First-principles data

HSE run on SbSe2 (space group R-3m, rhombohedral) finished: calculated energy gap = 0.00 eV
r²SCAN run on LaCuZn (space group C2/m) finished: La 5d orbital occupancy per atom = 2.7, centre of gravity of the occupied La 5d states with respect to the Fermi energy = -2.07 eV, La 4f orbital occupancy per atom = 0.2, centre of gravity of the occupied La 4f states with respect to the Fermi energy = -1.45 eV, Cu 3d orbital occupancy per atom = 9.7, centre of gravity of the occupied Cu 3d states with respect to the Fermi energy = -3.18 eV
r²SCAN run on Zr6Rh2N (space group C2/m) finished: ρλ along the worst axis = 19.8 ×10⁻¹⁶ Ω m²
r²SCAN run on O8Rh4Y (space group R-3m, rhombohedral) finished: CIE L* = 56, CIELAB red-green coordinate a* = -3, CIELAB b* = -5, CIELAB chroma = 6